DFT results

Calculations on LiTiC2O6 in R32 with PET-OMat-S (machine-learned potential) yield a shear modulus (VRH average) of 26.86 GPa, a Young's modulus (Voigt–Reuss–Hill average) of 70.94 GPa, an elastic stiffness constant C11 of 150.8 GPa, an elastic stiffness constant C12 of 42.70 GPa, an elastic stiffness constant C13 of 22.37 GPa and an elastic stiffness constant C33 of 123.5 GPa. Calculations on Mg2Cd3Zn3O8 in P3m1 (uniaxial strain ε = +2.4% along [0001]) with DFT (PBEsol) yield a cell parameter a of 3.324 Å, a c lattice constant of 22.57 Å, a density ρ of 5.459 g cm⁻³, a ⟨d_NN⟩ of 2.011 Å, a min. Zn–1NN distance of 1.953 Å and a longest Zn bond length in the first coordination shell of 2.022 Å. With DFT (PBE), we obtain for Hf4WC5 in R-3m (-0.5% equibiaxial strain in (0001)) a density of states within about 0.2 eV of the Fermi energy of 0.188 states/eV per atom. With GW (G0W0@PBE), we obtain for GaBP2 in R3m a calculated bandgap of 1.09 eV. Calculations on SnWO5 in I4mm (6 GPa) with DFT (PBE) yield a volume strain ε_V of -5.381 %. Calculations on PtRu2Ni in P-6m2 with DFT (PBEsol) yield a cell volume per atom of 13.1 Å³ per atom. With DFT (PBE), we obtain for SrRuO3 (SRO) in P4/mmm a calculated bandgap of 0.00 eV. In experiments on SrRuO3 (Pnma), the band gap is 0 eV (a metal, no gap). Calculations on SeS (selenium monosulfide) in P1 (P1-type order, 33% pairs of dissimilar atoms) with optB86b-vdW (remark: doubtful: it includes the strain energy of another functional's geometry) yield an energy per atom referenced to the C2-ordered phase with 100% unlike pairs of -14.73 meV per atom. Calculations on Mg3Zn5O8 in P3m1 with DFT (PBEsol) yield a harmonic mean of the directional hole effective masses of 0.770 m0. Calculations on TiSiO4 (titanium orthosilicate) in F-43m with DFT (PBEsol) (remark: without LO-TO splitting) yield a highest Γ-point phonon frequency of 1071 cm⁻¹. Calculations on YPt3B in Pm-3m with DFT-LDA yield a cell volume per atom of 15.4 Å³ per atom. With PBE+D3(BJ), we obtain for ReMoS2Se2 in R3m a cell volume per atom of 18.3 Å³ per atom. Calculations on K2TaNbO6 in Fm-3m with GW (G0W0@PBE) yield a calculated direct band gap of 2.926 eV. With PET-OMat-S (machine-learned potential), we obtain for PtCrSTe in R3m (remark: doubtful: it includes the strain energy of another functional's geometry) a formation energy per atom of -0.14 eV/atom. Calculations on ZrReS4 in P-6m2 with PBE+D3(BJ) yield a formation energy per atom of -0.92 eV/atom. With DFT (PBEsol), we obtain for GaAlNP in Cm (-0.8% equibiaxial strain in (001)) a calculated bandgap of 0.00 eV. Calculations on B1 rubidium chloride (-3% equibiaxial strain in (001)) with HSE06 hybrid DFT yield a calculated direct band gap of 6.414 eV. Measurements on unstrained RbCl (rocksalt, Fm-3m) find a band gap of 8.2 eV (80 K, direct, Γ15(3/2)-Γ1 interband threshold, optical absorption). With DFT (PBE), we obtain for Ba2SnTiO6 in Pmm2 (on the lattice of Pb2SnTiO6) a lowest optical phonon frequency at Γ (imaginary shown as negative) of 94.67 cm⁻¹ and a mean electronic dielectric constant ε_∞ of 4.677. Calculations on CoPt3Si4 in Pm (biaxially strained by +1.5% in the (001) plane, cell otherwise fixed) with r2SCAN meta-GGA yield a calculated bandgap of 0.00 eV. Calculations on fluorite silica with RPBE (remark: doubtful: it includes the strain energy of another functional's geometry) yield a relative energy vs. the P43212 polymorph of 1387 meV per atom. Calculations on HfRuSe4 in P4/mmm with DFT (PBEsol) yield a cell volume per atom of 20.1 Å³ per atom. Calculations on TlGaTe2 (thallium gallium telluride) in I4/mcm (uniaxial strain ε = -3% along [001]) with DFT (PBEsol) yield a strain energy of 5.212 meV per atom and a uniaxial stress (+ tensile, − compressive) of -1.854 GPa. With DFT-LDA, we obtain for MoV3O8 in C2/m (remark: doubtful) a cell volume per atom of 9.7 Å³ per atom. Calculations on BaSrPt2O6 in P-6m2 with HSE03 yield a calculated direct band gap of 3.422 eV. Calculations on CuBr2 (copper(II) bromide) in C2/m (+0.8% equibiaxial strain in (001)) with PBE+D3(BJ) yield a calculated bandgap of 0.00 eV. With DFT (PBEsol), we obtain for Fe4Co3Pt in Im-3m a formation energy per atom of 0.02 eV/atom. With DFT-LDA, we obtain for PbSi3C3Sn in P3m1 (uniaxial strain ε = -1.5% along [11-20]) (remark: doubtful: the cells may differ in a second way, such as a distortion that only some of them made, so their differences needn't come from the stated change) a density of states within about 0.4 eV of the Fermi energy of 0.199 states/eV per atom. Calculations on Co2FeAl in Cmcm with DFT-LDA yield a total magnetic moment per atom of 1.24 μ_B/atom. When Co2FeAl (Fm-3m) is measured, the saturation moment per atom is 1.24 μB (bulk). Calculations on Cs2LiInCl6 in P4/mmm (uniaxial strain ε = +2.4% along [110]) with DFT (PBEsol) yield an average strain perpendicular to the loading direction of -0.733 %. With LAK, we obtain for Hf2ZrC2N in P-3m1 (at the lattice parameters of Hf2TaC2N) a density of states within about 0.2 eV of the Fermi energy of 0.141 states/eV per atom. With DFT (PBEsol), we obtain for Pb2Pd3Ge in R-3m (remark: doubtful: it includes the strain energy of another functional's geometry) a formation energy per atom of -0.25 eV/atom. Calculations on BaSrZr2O6 in Amm2 (+3.6% equibiaxial strain in (001)) with SevenNet-0 (machine-learned potential) yield a cell volume per atom of 15.8 Å³ per atom.